Simulation summary

1. AlB2-type TiB₂, Ca-on-Ti substitution, 1/8 substitution: PET-MAD-S 1.6 (machine-learned potential) substitution energy 3.87 eV
2. MnFeSi₂ [Fm3̄m, No. 225], Re-on-Mn substitution, 1/8 substitution: HSE substitution energy -0.66 eV
3. Nb3S4 [P63/m], La substituting for Nb, 1 in 12: r2SCAN-L (remark: doubtful: it includes the strain energy of another functional's geometry) substitution energy -0.69 eV
4. TaRh [P4/nmm], Sn substituting for Ta, 1 in 16: r²SCAN substitution energy 0.98 eV
5. Mo₄SSeTe₆ [P1, No. 1], Nb-on-Mo substitution (site 2 of 4), 1/16 substitution: r2SCAN+rVV10 substitution energy -1.22 eV
6. AuCr₄GaS₈ [F4̄3m, No. 216], Zn-on-Au substitution, 1/4 substitution: GGA-PBEsol (remark: not the ground state) substitution energy -1.45 eV
7. Mg₂BeRh₅B₂ [P4/mbm, No. 127], C-on-B substitution, 1/8 substitution: optPBE-vdW substitution energy 1.68 eV
8. Na₂InRhO₄ [P2/m, No. 10], Ca-on-Na substitution (site 1 of 2), 1/8 substitution: r2SCAN+rVV10 substitution energy -1.31 eV